When MoO3 in #161 is calculated with r2SCAN with spin–orbit coupling, the spin-splitting energy ΔE (VB) is 0.00 meV and the conduction-electron spin splitting is 130 meV.

We ran r²SCAN on Zn5Ga4 in #139 and found that its E_form is 0.11 eV per atom.